r2SCAN+rVV10 predicts that Tl2Al2SeTe3 [P3m1] has a volume of 32 Å³ per atom.